| Formula | Symmetry | Case | Theory | Remark | Result |
|---|---|---|---|---|---|
| [Ca(NH3)(H2O)7]²⁺ complex in water | - | SAPR coordination, 2S+1 = 1 | B3LYP-D4/C-PCM with no outer waters | - | maximum harmonic vibrational wavenumber 3850 cm^-1 |
| aqueous cleavage of the Si-O bond of Si(OH)3-OH by NH2OH (by its O) | - | 3 extra explicit H2O, [etchant] = 1 M, associative pathway | PBE0-D3(BJ)/SMD//B3LYP-D4 | this method missed its lab check; in ωB97M-V/SMD it lies below a neighboring minimum, so is no barrier from that side | Gibbs free energy change from the isolated reactants to transition state 3 (silicon–oxygen bond scission) at 25 °C 73.4 kJ mol⁻¹ |
| Pca2₁ Hf0.5Zr0.5O2 with 3.12% Zn on cation sites, compensated by vacancies on 1.56% of O sites | - | (001) film, -2% biaxial strain, Zr16Hf15ZnO63 SQS cell, single domain, axis 1 = long axis, axis 3 ∥ P (fluorite reference) | r2SCAN | not checked against measurements | piezoelectric stress constant e33 -0.61 C m⁻²; piezoelectric stress constant e31 -0.96 C m⁻²; piezoelectric stress constant e32 -1.78 C m⁻²; piezoelectric stress constant e15 -0.08 C m⁻²; piezoelectric stress constant e24 0.78 C m⁻² |
| H-covered Si(001)-2×1 | - | reaction SnH4(g) + H* → SnH3* + H2(g) (exchange with a surface group; the molecule's Sn atom gives one of its own H atoms to the leaving group, and takes the surface's) at a surface Si atom, 2.36 nm² cell | transition-state theory on r2SCAN+rVV10 | not checked against measurements | log10 r (r in s⁻¹ per free site), from the gas phase at 1 Torr and 400 °C -9.0; log10 r (r in s⁻¹ per free site), from the gas phase at 1 Torr and 600 °C -5.7; log10 r (r in s⁻¹ per free site), from the gas phase at 1 Torr and 800 °C -3.6; log10 r (r in s⁻¹ per free site), from the gas phase at 1 Torr and 1000 °C -2.2; log10 k_ads→TS (k in s⁻¹) at 400 °C -0.7 |
| zinc blende AlP | F-43m, cubic | Zr on the Al site | r2SCAN with HSE06 band edges + a polaron self-interaction correction | such peaks were too low in GaN; this method missed its lab check on levels | emission peak energy for radiative hole capture in charge state 0 1.57 eV |
| H2S on the (0001) face of β-Si3N4 carrying 6.0 Si–H and 6.0 NH per square nanometre | - | molecularly adsorbed at 0.67 per nm² | r2SCAN+rVV10 | - | net QTAIM charge of the adsorbate 0.02 e; change in vacuum level on adsorption -0.12 eV |
| W(110) (bare) vs. AlN(0001) (top Al atoms: 75% NH2, 25% NH3) | - | initial uptake of tetrakis(dimethylamido)hafnium after the inhibitor acetic acid (100 Pa; a full layer wherever it stays), precursor partial pressure 10 Pa | transition-state theory on r2SCAN+rVV10 (no better than guessing on published processes) | this method missed its lab check on sticking probabilities; first steps on ideal surfaces, not a film's selectivity; this approach missed its lab check on selectivity; uptake on W(110) is rough | decadic logarithm of the uptake rate ratio r(W(110))/r(AlN) at 150 °C -25.5; decadic logarithm of the uptake rate ratio r(W(110))/r(AlN) at 250 °C -21.1; decadic logarithm of the uptake rate ratio r(W(110))/r(AlN) at 350 °C -18.1 |
| HfZrO4 | Pc | N on O's site, polar orthorhombic phase, Hf and Zr in alternate (001) planes, charge +3, on the O site with 2 Zr at 2.04 to 2.16 Å and 1 Hf at 2.13 Å | r2SCAN | - | Bader charge on a single O atom at 3.8 Å from the defect centre -1.34 e; Bader charge on a single O atom at 4.1 Å from the defect centre -1.32 e; Bader charge on a single O atom at 5.0 Å from the defect centre -1.31 e |
| A-type La2O3 | - | interstitial Li atom | DD-RSH-CAM | this charge state isn't settled | shortest Li–O separation, defect charge -1 2.26 Å |
| the gas-phase dissociation B(CF3)Cl2⁻ → B(CF3)Cl⁻ + Cl | - | - | ωB97M-V//ωB97X-D3(BJ) | not checked against measurements; a ground state's spin is unsure | dissociation energy (T = 0 K) 4.71 eV |
| a-SiO2 with an OH site density of 4.1 sites/nm² | - | reaction [C4H12NSi]* + Ru(dmbd)(CO)3 → [C4H12NSi]Ru(dmbd)(CO)2* + CO (Ru(dmbd)(CO)3 = tricarbonyl(2,3-dimethylbutadiene)ruthenium) at a full inhibitor layer of bis(dimethylamino)dimethylsilane (bound by SiMe2(NMe2)2 + H* → SiC4H12N* + C2H7N; 2.1 per nm²), 1.45 nm² slab cell, gas phase at 10 Pa | transition-state theory on rev-vdW-DF2//r2SCAN+rVV10 | not checked against measurements; an unconfirmed saddle; one patch of a glass that a learned potential made; the slab has a lower form; with estimated vibrations | E_a(from adsorbed state, 250 °C) in the Arrhenius rate law 1.83 eV; base-10 logarithm of the unimolecular rate constant from the adsorbed state in s⁻¹ at 250 °C -6.6; common logarithm of the rate coefficient for the reverse process (per second) at 250 °C 7.6; log10 of the reactive sticking coefficient at 250 °C -19.6 |
| epsilon-Au3In | - | axes labelled so that a is shorter than b | PBEsol + Boltzmann transport | the same calculation in r2SCAN missed its lab check | electrical resistivity due to phonon scattering at 373 K, current along a 9.35 μΩ cm; phonon-limited electrical resistivity along b at 373 K 13.0 μΩ cm; ρ_ph along the c axis at 373 K 13.4 μΩ cm; phonon-limited electrical resistivity at 373 K, averaged over directions 11.6 μΩ cm |
| gas-phase reaction Ta(NtBu)(NEt2)3 → Ta(NtBu)(NEt2)2 + NEt2 | - | - | a collision-limit estimate on ωB97M(2)//PBE0-D3(BJ) | not checked against measurements | log₁₀ of the upper-bound high-pressure-limit rate coefficient in s⁻¹ at 200 °C -21.7; log₁₀ of the upper-bound high-pressure-limit rate coefficient in s⁻¹ at 300 °C -14.2; log₁₀ of the upper-bound high-pressure-limit rate coefficient in s⁻¹ at 400 °C -9.0 |
| surface reaction C6H6(ads) + O(ads) → cyclo[CCHCHCHCHCH](ads) + OH(ads) on Mo(321) | - | - | harmonic transition-state theory on optB88-vdW//rev-vdW-DF2 | the same calculation in rev-vdW-DF2 missed its lab check on barriers | log10(k_f/s⁻¹) at 200 °C, per site at unit coverages -0.8; log10(k_f/s⁻¹) at 300 °C, per site at unit coverages 1.7; log10(k_f/s⁻¹) at 400 °C, per site at unit coverages 3.4; log10 of the reverse rate coefficient in s⁻¹ per surface site at 300 °C, for unit coverages of the reacting species 6.7 |
| interstitial H in amorphous In-Ga-Zn oxide (In:Ga:Zn = 10:1:1) | - | 177-atom sample no. 6, Fermi level at the conduction band minimum, against ½H2 | r2SCAN | a learned potential made the glass; the activation energy is too high, to judge by measurements | E_f + E_m (lowest formation energy, long-range migration barrier), q = +1 -0.34 eV |
| gaseous Mo(SiClF2)Cl3 | - | - | PBE0-D3(BJ)//ωB97X-D3(BJ) | the singlet is spin-contaminated, so the true gap may be twice this | spin-state splitting (singlet minus triplet) 34.7 kJ mol⁻¹ |